First-principles data

1. GaCo2Fe3 in #12: v2-sregTM net magnetization 1.84 μB per atom
2. In2PtHf6 in #189, neutral Va_Hf center (14-fold site), 27-atom cell: r²SCAN+D3(BJ)-ATM+SOC DOS within ~0.4 eV of E_F 0.856 states/eV per atom